First-principles data

- elementary step N$_2$H$_4$* → NH$_2$NH* + H* on CO-covered Rh(111) with 9.9 preadsorbed CO per nm², cell cross-section 1.01 nm^2: rev-vdW-DF2 nitrogen-hydrogen distance in the activated complex (bond being broken) 1.56 Å, transition-state imaginary-mode wavenumber with immobile slab atoms, sign dropped 1140 cm⁻¹, Bader charge on the adsorbate in the transition state (net) 0.17 e, change in forward activation energy on including zero-point energy -0.28 eV
- the reaction NH2* + O* → NH* + OH* on Ir(100): rev-vdW-DF2 nitrogen-hydrogen distance in the activated complex (bond being broken) 1.49 Å, d$_{TS}$(H-O), forming bond 1.07 Å, transition-state imaginary-mode wavenumber with immobile slab atoms, sign dropped 187 cm⁻¹, Bader charge on the adsorbate in the transition state (net) -0.95 e, change in forward activation energy on including zero-point energy -0.11 eV
- H atom transfer from adsorbed CH$_2$CH(CH$_2$)NH to the Al-terminated NiAl(100) surface, leaving CH$_2$CH(CH$_2$)N*: rev-vdW-DF2 nitrogen-hydrogen distance in the activated complex (bond being broken) 1.61 Å, transition-state imaginary-mode wavenumber with immobile slab atoms, sign dropped 1435 cm⁻¹, Bader charge on the adsorbate in the transition state (net) -2.90 e, change in forward activation energy on including zero-point energy -0.24 eV
- the reaction CH3CH(CH3)NH* → CH3CH(CH3)N* + H* on Al-terminated Ni2Al3(10-11): rev-vdW-DF2 nitrogen-hydrogen distance in the activated complex (bond being broken) 1.51 Å, transition-state imaginary-mode wavenumber with immobile slab atoms, sign dropped 1273 cm⁻¹, Bader charge on the adsorbate in the transition state (net) -1.92 e, change in forward activation energy on including zero-point energy -0.22 eV
- dissociation of adsorbed Mo(NH$_2$)(PF$_3$)$_4$ into adsorbed Mo(NH)(PF$_3$)$_4$ and H on Mo/N-terminated β-Mo$_2$N(001): rev-vdW-DF2 nitrogen-hydrogen distance in the activated complex (bond being broken) 1.35 Å, transition-state imaginary-mode wavenumber with immobile slab atoms, sign dropped 1153 cm⁻¹, Bader charge on the adsorbate in the transition state (net) -1.54 e, change in forward activation energy on including zero-point energy -0.21 eV
- surface reaction (CH$_3$)$_3$CNH$_2$_ads → (CH$_3$)$_3$CNH_ads + H_ads on Mo(110) with 5.3 × 10¹⁴ cm⁻² of preadsorbed Br, cell cross-section 1.12 nm^2: rev-vdW-DF2 (remark: the layer rearranges into a higher form than its reference, and a lower one may exist) nitrogen-hydrogen distance in the activated complex (bond being broken) 1.48 Å, transition-state imaginary-mode wavenumber with immobile slab atoms, sign dropped 1265 cm⁻¹, Bader charge on the adsorbate in the transition state (net) -0.34 e, change in forward activation energy on including zero-point energy -0.24 eV
- reaction Hf(N(CH3)2)2(NH3)(Cp)* → Hf(N(CH3)2)2(NH2)(Cp)* + H* on Hf/N-terminated HfN(100): rev-vdW-DF2 (remark: the barrier may be too low, as DFT didn't follow the whole path) nitrogen-hydrogen distance in the activated complex (bond being broken) 1.33 Å, transition-state imaginary-mode wavenumber with immobile slab atoms, sign dropped 1322 cm⁻¹, Bader charge on the adsorbate in the transition state (net) -0.67 e, change in forward activation energy on including zero-point energy -0.08 eV